| Compound | Symmetry | Method | Average volume per atom [Å3/atom] |
|---|---|---|---|
| Y₇Cu₂P₃S₅ | #156 | r²SCAN | 20.2 |
| Sr3Pd | Pnma | r²SCAN | 39.4 |
| Na₂MgSi | #194 | HSE06+D3 | 21.8 |
| YMg(CN₂)N | #160 | r²SCAN | 12.7 |